According to MACE-MPA-0 (machine-learned potential), In3TiSn2O6 (C2/m) has a shear modulus (Hill average) of 39.15 GPa, a Young's modulus (Hill average) of 103.4 GPa, a highest zone-centre vibration of the computed cell of 512.2 cm⁻¹, an energy of mixing from InSnO2 and InTiO2 in the R-3m structure of -31.68 meV/atom, a Poisson's ratio (Hill average) of 0.320 and a longitudinal speed of sound in a polycrystal of 4.872 km/s. At the PET-OMAD-S (machine-learned potential) level, a neutral P vacancy (VP) (site 3 of 3) in CuGe2P3 (Cc) (36-atom supercell, referenced to the pure elements) shows a formation energy of 1.57 eV. At the r2SCAN level, Mo replacing Mg (MoMg) (4-fold site) in Mg3Nb6O11 (P-3m1) (1/6 substitution) shows a lattice constant a of 6.059 Å, a lattice constant c of 7.489 Å, a mean distance from the doped site to its 4 nearest neighbours of 1.965 Å and a change in volume per atom of 0.643 %. At the MACE-MPA-0 (machine-learned potential) level, the (110) surface of Ru4Ni (Immm) (8.6 Å film) shows a surface energy of 2.21 J/m2. At the HSE03 level, TaNbSi3C5 (P3m1) shows a density of states within about 0.4 eV of the Fermi level of 0.266 states/eV per atom. At the r2SCAN level, a neutral Zn vacancy (VZn) in NiAu2Zn (P4/mmm) (32-atom supercell, referenced to the pure elements) shows a formation energy of 1.25 eV. According to r²SCAN+SOC, Nb substituting for Hf in HfTa3C2 (P-3m1) (1 in 6) has a density of states within about 0.4 eV of the Fermi level of 0.435 states/eV per atom. At the SevenNet-0 (machine-learned potential) level, H replacing O (HO) in Sc3SnO (Pm-3m) (1/8 substitution) shows a substitution energy of 5.43 eV. According to HSE06, a (001)-oriented La3Pt4Ge2 surface (C2/m) (slab thickness = 16.5 Å) has a work function of 3.59 eV. According to HSE06, a neutral Ta vacancy (VTa) (next to 7 Al, 5 Ni and 2 Ta) in Ta2NbNi3Al6 (Cm) (36-atom supercell, referenced to the pure elements) (remark: doubtful: it includes the strain energy of another functional's geometry) has a formation energy of 1.50 eV. According to HSE06, TiMo3Ga2C2 (P3m1) has a density of states within about 0.2 eV of the Fermi level of 0.306 states/eV per atom. According to r²SCAN+D3(BJ)-ATM, Lu2TiO5 (Cmcm) has a volume of 13.8 Å³/atom.